Crystal, Space group, Functional, Softest optical mode frequency at q = 0 (negative if unstable) [cm⁻¹]
Pb3Sn2Se2Te3, C2/m, PBEsol, 35.25